Formula, Symmetry, Method, Result, lab value
tetragonal Hg2IBr, I4mm, r²SCAN+rVV10, ⟨q_Bader⟩(Hg) 0.38 e; ⟨q_Bader⟩(I) -0.28 e; ⟨q_Bader⟩(Br) -0.48 e, -
monoclinic AlZnY, C2/m, r2SCAN, Vzz(Al) 1.77 ×10²¹ V/m²; electric field gradient asymmetry η at the aluminum nucleus 0.13; Al quadrupolar coupling magnitude 6.29 MHz; position of the highest-frequency peak in the aluminum NQR spectrum 1.88 MHz, -
orthorhombic MnY2LiS5, Cmc21, r2SCAN, ⟨q_Bader⟩(Li) 0.89 e; ⟨q_Bader⟩(Y) 2.04 e; ⟨q_Bader⟩(Mn) 1.24 e; ⟨q_Bader⟩(S) -1.24 e, -
PdSe2S2, P-1, r2SCAN, Pd 4d orbital occupancy per atom 8.9; occupied Pd 4d band centre relative to EF -3.74 eV; Se 4p orbital occupancy per atom 4.1; occupied Se 4p band centre relative to EF -3.80 eV; S 3p orbital occupancy per atom 4.2; occupied S 3p band centre relative to EF -4.20 eV, -
tetragonal VCrMg6O8, P4/mmm, r²SCAN+U, density of states at the Fermi energy 0.045 per eV per atom, -
hexagonal In9Pt2Ba, P6/mmm, r2SCAN, CIE L* 87; CIE a* 1; color parameter b* 2; C* (CIELAB color) 2, -
Pt2AlSn4, R-3m, r2SCAN, interband ε2 at 0.5 eV 36; interband ε2 at 0.75 eV 44; interband ε2 at 1 eV 59; interband ε2 at 1.25 eV 43; interband ε2 at 1.5 eV 30; interband ε2 at 2 eV 32, -
tetragonal hafnium titanate (HfTiO4), I41md, r²SCAN shifted to the HSE06 gap, refractive index n (λ → ∞) 2.22; electronic dielectric constant 4.94; n(589 nm) 2.30; long-wavelength birefringence 0.140; birefringence at a wavelength of 589 nm 0.149; Abbe number (νd) 23, "HfTiO4 (orthorhombic, Pbcn): refractive index 2.2 (film, at 550 nm, annealed, XPS Hf:Ti 0.38:0.62)"